Compound  Space group  Case  experiment  Theory  Result
tetragonal silica  No. 82  -0.75% (110) biaxial strain  unstrained SiO2 (α-quartz, P3121): band gap = 8.9 eV  HSE06@PBE  calculated bandgap energy 7.49 eV
rutile-type ZrO2  P42/mnm  -  -  DFT (PBE)  min. optical phonon freq. at Γ (imag. as negative) 116.1 cm⁻¹